Calculated properties

We ran DFT (PBEsol) on Hf2ZrTi3N6 (space group C2/m) (at 6 GPa) (remark: without LO-TO splitting) and found that its highest zone-center phonon frequency is 578 cm-1. We ran hybrid DFT (HSE06) on CoGaS (space group Pmn21) (on the lattice of IrGaS) (remark: without LO-TO splitting) and found that its highest zone-center phonon frequency is 397 cm-1. We ran DFT (PBEsol) on Zr2MoRh (space group P4/mmm) (remark: without LO-TO splitting) and found that its highest zone-center phonon frequency is 234 cm-1. When Nb5Mo (space group Cmmm) is calculated with hybrid DFT (HSE06) (remark: without LO-TO splitting), the highest zone-center phonon frequency is 245 cm-1. When the Sr-Os-Ga compound Sr2OsGa (space group R3m) is calculated with DFT (PBEsol) (remark: without LO-TO splitting), the highest zone-center phonon frequency is 243 cm-1. When the Ba-Rh-Zn compound Ba2Rh2Zn (space group R-3m) ((0001) in-plane biaxial strain of -2.4%) is calculated with DFT (r2SCAN) (remark: without LO-TO splitting), the highest zone-center phonon frequency is 229 cm-1. We ran DFT-LDA on the Hf-Hg compound Hf5Hg (space group P4/mmm) (remark: without LO-TO splitting) and found that its highest zone-center phonon frequency is 153 cm-1. We ran PBEsol+D3 on KAgO2 (space group C2/m) (remark: doubtful: it relaxed to a cell whose proportions differ from the given one's by over 8%; without LO-TO splitting) and found that its highest zone-center phonon frequency is 571 cm-1.